{"compound": "amorphous InGaZnO4 cooled from the melt at 3 K/ps", "system": "O atom (neighbours Ga at 1.94 Å (which has 5 O), Ga at 1.99 Å (5 O), In at 2.24 Å (5 O), In at 2.30 Å (6 O); 1.74 Å from the defect) at an O vacancy (charge +2; the missing O was bonded to 3 Ga; nearest metals Ga at 1.7 Å, Ga at 2.1 Å, Ga at 2.7 Å, Ga at 2.7 Å and In at 3.3 Å)", "method": "LAK on r2SCAN geometries", "remark": "such values missed their lab check; a learned potential made the glass; includes a lasting rearrangement of the glass", "oxygen-17 quadrupolar coupling C_Q [MHz]": 3.06, "quadrupolar asymmetry parameter ηQ": 0.55}